Crystal; Symmetry; Case; Theory; Remark; Result
dangling bond on a silicon atom with two Si and one O nearest neighbors, in the vicinity of the HfSiO₄/Si(001) interface; -; 0.6 Å into the Si from interface 2, the lower (001) face of Si against HfSiO4, total charge 0, reaction: Si• + H2 → Si-H + H; r2SCAN+rVV10; "one path at one site in one model; the released atom ends up bonded, not free; the same calculation in HSE06 missed its lab check"; "forward energy barrier 0.74 eV; backward barrier 1.09 eV; energy change of the reaction (products minus reactants) -0.34 eV"
clean (010) face of orthorhombic NiSi (Pnma, shortest axis b); -; "surface Si atom (bonded to 4 Ni and Si, and to Si of the adsorbate; 0.1 Å above the adsorbate-free surface's top heavy atom) beside reacted SiHCl3 (split into Cl2HSi (on Ni and Si) and Cl (on Si)), coverage 0.89 per nm²"; r2SCAN+rVV10; "the thin slab distorts; the surface is metastable, as it has a lower form; other products may be lower"; "d_min(Si–Ni) 2.33 Å; longest Si–Ni bond length 2.42 Å; bond distance R(Si–Si) 2.45 Å; bond distance r(Si–Si) to the adsorbate 2.31 Å"
Y2Ni2In; Cmmm; r2SCAN structure, axes c < a < b; HSE06 + Boltzmann transport with a constant mean free path; "the same calculation in r2SCAN missed its lab check; a component's sign depends on the scattering that is assumed; so anisotropic that a polycrystal's value can lie far from the mean"; "ordinary RH at 295 K (H ∥ a, low-field limit, negative if electron-like) -3.59 ×10⁻¹⁰ m³/C; low-field ordinary Hall constant at 295 K for a field applied along the b direction (positive if hole-like) -0.558 ×10⁻¹⁰ m³/C; low-field ordinary Hall coeff. (295 K, B ∥ c, n-type negative) -0.380 ×10⁻¹⁰ m³/C; ordinary RH at 295 K (low-field limit, directional average, negative if electron-like) -1.51 ×10⁻¹⁰ m³/C"
acetic acid adsorbed on amorphous SiO2 with 4.1 OH per nm²; -; coverage 0.69 per nm², intact; CCSD(T)-corrected RPA+rSE//r2SCAN+rVV10; "this method missed its lab check; one small patch, and a learned potential made the glass; the surface is metastable, as it has a lower form"; adsorbate binding energy Eb (more negative = stronger binding) -0.99 eV
TiCl4 adsorbed on bare tetragonal SrTiO3(001), SrO-ended; -; coverage 0.83 per nm², intact; rev-vdW-DF2//r2SCAN+rVV10; "not checked against measurements; the real surface's reconstruction is left out; a bond of the surface opens"; adsorbate binding energy Eb (more negative = stronger binding) -4.09 eV
the gas-phase dissociation Ta(NEt2)2⁺ (rearranged) → Ta(NEt2)⁺ (rearranged) + NEt2; -; -; ωB97M-V//ωB97X-D3(BJ); "not checked against measurements; a ground state's spin is unsure; spin-contaminated"; dissociation energy at 0 K 4.87 eV
Ru (0001), bare; -; "reaction hexyne → C6H9* + H* (by C-H scission; hexyne = 3-hexyne), 1.01 nm² cell"; rev-vdW-DF2//r2SCAN+rVV10; r2SCAN+rVV10 missed its lab check on barriers; "activation energy from the adsorbed state 0.35 eV; ETS − E(separated reactants) -2.86 eV"
B_i at the Σ3 (112)[11̄0] STGB in CsCl-type RuAl; -; 2.29 solute atoms per nm²; r2SCAN; -; "nearest-neighbour B–Ru spacing (minimum) 1.97 Å; nearest-neighbour B–Al spacing (minimum) 2.08 Å; boron solute charge by Bader partitioning -0.86 e; Δδn (normal expansion, relative to clean GB) 0.16 Å"
gas-phase protolysis MoOCl4 + (CH3)3CNH2 → MoO((CH3)3CNH)Cl3 + HCl; -; -; PW6B95-D3(BJ)//ωB97X-D3(BJ); the same calculation in ωB97M-V missed its lab check on transition metals' reaction enthalpies; reaction enthalpy ΔHr (298 K) -30.3 kJ/mol
V_O with added S near the a-HfO₂/a-InGaZnO₄ interface; -; 0.8 Å into the amorphous InGaZnO4 from interface 1; r2SCAN; "one site in one model; a nearby site is lower; a lower state of another sort isn't counted; includes a wider rearrangement of the stack; a lower structure may be missing; not checked against measurements"; "Eb(S) at constant q = +2 (vs. free S atom, Eb > 0 means bound) 2.79 eV; S binding energy with EF at the conduction band edge of a-InGaZnO₄ (free-atom reference, positive = bound) 2.79 eV"
wurtzite aluminum nitride; -; silver-on-aluminum substitution (AgAl), charge -2; PBEsol (partly with r2SCAN force constants) + T-matrix; "not checked against measurements; the defect's scattering is probably a little low; a weak resonance can come from the cell's size; from a small supercell, whose images affect the defect strongly"; resonance frequency for phonon scattering 2.4 THz
amorphous InGaZnO_x (In/Ga/Zn molar ratio 1/1/2); -; O atom (bonded to 2 In, 1 Ga and 1 Zn at 1.84 to 2.22 Å), defect-free, quenched sample 1; LAK on r2SCAN geometries; "such values missed their lab check; a learned potential made the glass"; nuclear quadrupole coupling constant C_Q of ¹⁷O -3.52 MHz
amorphous Ga-Zn oxide (Ga:Zn = 1:2); -; Ga atom (bonded to 4 O at 1.79 to 1.92 Å), defect-free, quenched sample 2; HSE06 on r2SCAN geometries; "such values missed their lab check; a learned potential made the glass"; ⁷¹Ga NMR quadrupolar coupling parameter C_Q 20.2 MHz
Ca₃Ir₄Si₄; I4̄3m, no. 217; r2SCAN structure; LAK; -; mean Fermi velocity vF 3.27 ×10⁵ m/s
4H-silicon carbide; P6₃mc, no. 186; vacancy–phosphorus complex (VSi–PSi), 4H polytype, charge -1, spin 1, on the hexagonal site of Si and the quasi-cubic site of Si, about Cs symmetry, nucleus: P with 4 C at 1.69 to 1.86 Å, part of the defect, 3.73 Å from the atom with the most spin; r2SCAN on HSE06 geometries; the isotropic part lacks core polarization; "isotropic ³¹P hyperfine coupling constant -1.79 MHz; dipolar ³¹P hyperfine coupling T (A∥ = A_iso + 2T) 0.53 MHz"
zinc-blende indium(III) phosphide; F4̄3m, no. 216; phosphorus monovacancy (VP), charge 0, spin 1/2, about D2d symmetry, nucleus: In with 3 P at 2.57 to 2.65 Å, with the most spin, mean of 4 alike; DD-PBE0 on HSE06 geometries; "this charge is never the stable one; a mean over unlike nuclei or directions"; ∫(ρ↑ − ρ↓) dV over the atom's Voronoi cell 0.119 electrons
Al3Sc; -; open step along [11-2] on the (111) surface, L12 structure, unreconstructed, one layer high, from the vicinal (243) surface with terraces 8.6 Å wide, second lowest-energy edge termination in PBEsol at midway chemical potentials, whose least coordinated atom is Al with 6 neighbours, with 0.33 fewer Sc atoms per period than the crystal and its terraces would have; r2SCAN+rVV10 on rescaled PBEsol geometries; such dipoles came out smaller than the few measured ones; step dipole moment per repeat unit (positive when it reduces the work function) -0.022 D
cubic gallium(III) phosphide; -; nitrogen-on-phosphorus substitution (NP), neutral, 1e20 defects/cm³; HSE06 (partly with r2SCAN force constants) + T-matrix and Boltzmann transport; the same calculation in r2SCAN missed its lab check; "κph at 300 K for a 20 nm phonon-boundary scattering length 7.34 W/m·K; κph at 300 K for a 100 nm phonon-boundary scattering length 18.7 W/m·K; κph at 300 K for a 1000 nm phonon-boundary scattering length 46.5 W/m·K"
Si3Ge (P-4m2) with C on 0.694% of the Si sites (2.5×10²⁰ cm⁻³); -; ordered alloy, periodic array of neutral dopants, site beside 4 Si, at the undoped r2SCAN lattice, site symmetry -42m, no spin-orbit coupling; r2SCAN; "not checked against measurements; another form is close in energy, and other methods may prefer it"; "energy of the conduction valley at 0.33 of the way from Γ to Z relative to the band edge (undoped host) 0.189 eV; change on doping in the energy of the conduction valley at 0.33 of the way from Γ to Z relative to the band edge 0.007 eV"
gas-phase dissociative ionization e⁻ + Ti(MeCp)Br3 → TiBr3 + MeCp⁺ + 2 e⁻; -; -; ωB97M-V//ωB97X-D3(BJ); "not checked against measurements; a ground state's spin is unsure"; reaction threshold energy from thermochemistry at 0 K 11.03 eV
coincidence interface of Mo(110) with Al-terminated α-Al2O3(0001); -; matched at 11:4 surface cells, rotated by 7.1°, Al2O3 strained by 2.4% and -3.9%; r2SCAN+rVV10; "not checked against measurements; an idealized interface; the partner is strained, as a thick film wouldn't be; its electronic or magnetic state is unsure"; W_sep, cleavage plane in Mo behind its interfacial layer 6.51 J m-2
O(2×1)/Mo(110) with threefold-hollow adsorption at θ_O = 0.5; -; "surface Mo atom (bonded to 14 Mo; 3.4 Å below the surface's top heavy atom; one of 16 alike)"; r2SCAN ΔSCF on r2SCAN+rVV10 geometries; -; "Mo 3d5/2 core-electron binding energy (CEBE) from EF on a scale anchored to one measured line 228.01 eV; Mo 3d5/2 binding energy shift relative to the substrate peak 0.11 eV; initial-state term of ΔEB(Mo 3d5/2) relative to the substrate line 0.04 eV; final-state contribution to the Mo 3d5/2 core-level shift relative to the substrate peak 0.07 eV"
a shorted capacitor of tetragonal (P4mm) KNbO3 (001) between Ir-ended IrAl(001) electrodes; -; 17 cation planes thick, ending in KO, CsCl-type IrAl strained to fit the film, abrupt single-domain model, planes counted from the interface that the polarization points away from; r2SCAN+rVV10; "not checked against measurements; the electrode is strained by up to 6.1%"; "mean net Bader charge on the cations of cation layer 1 0.78 e; mean net Bader charge on the cations of cation layer 2 2.83 e; mean net Bader charge on the cations of cation layer 3 0.83 e; mean net Bader charge on the cations of cation layer 4 2.86 e; mean net Bader charge on the cations of cation layer 5 0.83 e; mean net Bader charge on the cations of cation layer 6 2.86 e"
Si–C scission (cluster: SiF₃-CH₃, model for: low-k OSG, etchant: aq. HF₂⁻); -; no further explicit waters, etchant at 1 mol/L, associative path; ωB97M-V/SMD//B3LYP-D4; "this method missed its lab check; with so few waters the separated reactants lie too high, so the etchant seems too reactive"; "electronic energy change on forming the reactant complex from the isolated reactants -5.4 kJ/mol; electronic energy ΔE of the addition intermediate referenced to the free reactants -53.0 kJ/mol; electronic energy of the second transition state relative to the separated reactants (Si-F forms, Si-C breaks and H transfer) 63.0 kJ/mol; product complex (PC) electronic energy relative to infinitely separated reactants -174.2 kJ/mol"